Simulation summary

[transition-state theory on rev-vdW-DF2//r2SCAN+rVV10] SiO₂(101) surface (α-cristobalite) bearing 4.9 OH/nm² as single silanols, reaction O-Hf(C5H5)(NMe2)2* + H2O → O-Hf(NMe2)2(OH)* + CpH (co-reactant's ligand exchange; following O-H* + HfCp(NMe2)3 → O-Hf(C5H5)(NMe2)2* + HNMe2; the grafted Hf is bonded to one O of the surface), A = 1.63 nm² per surface cell (remark: r2SCAN+rVV10 missed its lab check on barriers; a higher saddle may lie on the way): log10[k(300 °C)/s⁻¹], starting from the adsorbed state = 5.7, log10[k(400 °C)/s⁻¹], starting from the adsorbed state = 6.8
[ωB97M-V/SMD//B3LYP-D4] Si-O bond cleavage in Si(OH)₃-OH by HF in aqueous solution, no further explicit waters, etchant at 1 mol/L, an alternative to the lowest path found, associative path (remark: this method missed its lab check): Gibbs energy of activation at 25 °C taken as the largest increase from the reactants or any preceding minimum = 95.3 kJ mol⁻¹
[r2SCAN+rVV10] benzaldehyde adsorbed on amorphous Si3N4 with 4.3 NH2 and 4.3 NH per nm², coverage 0.86 per nm², intact (remark: one small patch, and a learned potential made the glass; the surface is metastable, as it has a lower form; at best metastable, as a reacted form is lower in r2SCAN+rVV10): Bader charge on the adsorbate (net, positive for electron loss) = -0.05 e, vacuum energy level shift on adsorption = -0.20 eV
[r2SCAN+rVV10] AlN(101̄0) with adsorbed OH (one per top Al) and H (one per top N), reaction O-H* + HfCl4 → O-HfCl3* + HCl (first ligand exchange), A = 0.93 nm² per surface cell (remark: not checked against measurements): precursor-state adsorption energy before reaction (negative = bound) = -2.44 eV